{"formula": "Pb2MgO5", "sg": "Cmcm", "xc": "hybrid DFT (HSE06)", "theoretical band gap [eV]": 1.55}